Computed values

HSE06 gives K4LiAg3Ti2S8 [#1] (remark: doubtful: it includes the strain energy of another functional's geometry) an energy of mixing from K2Ag2TiS4 and K2Li2TiS4 in the P1 structure of -5.967 meV/atom.